At the AM05 level, a neutral Li vacancy (site 1 of 2) in Li2TaNbO6 (space group R3) (40-atom cell) shows a total magnetic moment per cell of 0.999 μ_B and a largest local magnetic moment (spin contribution) of 0.109 μ_B.
At the r2SCAN+rVV10 level, Cr substituting for Bi (site 1 of 2) in Bi2Se3 (space group Pnma) (6.25% Cr) shows a total magnetic moment per cell of 3 μ_B and a largest local magnetic moment (spin contribution) of 3.148 μ_B.
At the PBE level, O substituting for F in PbFCl (space group Pmmn) (under -2% of biaxial strain in the (100) plane, 1 in 8) shows a total magnetic moment per cell of 1 μ_B and a largest local magnetic moment (spin contribution) of 0.351 μ_B.
At the HSE06 level, a neutral P antisite on the Al site (P_Al) (next to 4 P) in GaAl₅AsP₅ (space group Pmm2) (24-atom cell) (remark: doubtful) shows a total magnetic moment per cell of 0.000 μ_B.